formula  space group  method  average volume per atom [Å³/atom]
Cr6O11  P-1  r²SCAN+U  9.6
RhSbAs  P21/c  r²SCAN+rVV10  19.5
OsGa3  P42/mnm  r²SCAN+rVV10  17.7
Sr3Ga2O6  R-3c  hybrid DFT (HSE06)  16.2